Computed values

Formula; Space group; Method; Result
lanthanum zinc antimonide (La₄Zn₃Sb₈); No. 121; r²SCAN+rVV10; "⟨q_Bader⟩(La) 1.50 e; ⟨q_Bader⟩(Zn) 0.18 e; ⟨q_Bader⟩(Sb) -0.81 e"
strontium gold zinc antimonide (Sr₂Au₃ZnSb₄); No. 115; r²SCAN+rVV10; "⟨q_Bader⟩(Sr) 1.48 e; ⟨q_Bader⟩(Au) -0.84 e; ⟨q_Bader⟩(Zn) 0.23 e; ⟨q_Bader⟩(Sb) -0.17 e"
C₄H₉NO₃; No. 19; r²SCAN+rVV10; "⟨q_Bader⟩(C) 0.64 e; ⟨q_Bader⟩(H) 0.27 e; ⟨q_Bader⟩(O) -1.25 e; ⟨q_Bader⟩(N) -1.19 e"
intermetallic Zr₄Mn₂In₅; No. 10; DFT-r2SCAN; "⟨q_Bader⟩(Zr) 1.17 e; ⟨q_Bader⟩(Mn) -0.86 e; ⟨q_Bader⟩(In) -0.59 e"
TlP3O9; Cc; DFT-r2SCAN; "⟨q_Bader⟩(Tl) 1.93 e; ⟨q_Bader⟩(P) 3.89 e; ⟨q_Bader⟩(O) -1.51 e"
Ti2Ni9Al; P4/mmm; DFT-r2SCAN; "⟨q_Bader⟩(Ti) 1.45 e; ⟨q_Bader⟩(Ni) -0.55 e; ⟨q_Bader⟩(Al) 2.02 e"
Ni15Zn4Al; P4/mmm; DFT-r2SCAN; "⟨q_Bader⟩(Ni) -0.22 e; ⟨q_Bader⟩(Zn) 0.32 e; ⟨q_Bader⟩(Al) 2.06 e"
titanium niobium gold nitride (Ti₂NbAuN); No. 123; DFT-r2SCAN; "⟨q_Bader⟩(Ti) 1.41 e; ⟨q_Bader⟩(Nb) 1.22 e; ⟨q_Bader⟩(Au) -2.08 e; ⟨q_Bader⟩(N) -1.97 e"
sodium thallium manganese iodide (NaTlMn₂I₈); No. 147; r²SCAN+U+rVV10; "⟨q_Bader⟩(Na) 0.85 e; ⟨q_Bader⟩(Tl) 0.74 e; ⟨q_Bader⟩(Mn) 1.15 e; ⟨q_Bader⟩(I) -0.49 e"
C₁₄H₁₂ClIN₂O₄; No. 2; r²SCAN+rVV10; "⟨q_Bader⟩(C) 0.39 e; ⟨q_Bader⟩(H) 0.07 e; ⟨q_Bader⟩(O) -1.18 e; ⟨q_Bader⟩(N) -0.77 e; ⟨q_Bader⟩(I) 0.26 e; ⟨q_Bader⟩(Cl) -0.24 e"
Li₄Mn₃Sb(PO₄)₄; No. 1; r²SCAN+U; "⟨q_Bader⟩(Li) 0.91 e; ⟨q_Bader⟩(Mn) 1.57 e; ⟨q_Bader⟩(Sb) 1.45 e; ⟨q_Bader⟩(P) 3.86 e; ⟨q_Bader⟩(O) -1.58 e"
barium copper tantalum sulfide (Ba₂CuTaS₅); No. 36; DFT-r2SCAN; "⟨q_Bader⟩(Ba) 1.47 e; ⟨q_Bader⟩(Cu) 0.53 e; ⟨q_Bader⟩(Ta) 2.15 e; ⟨q_Bader⟩(S) -1.12 e"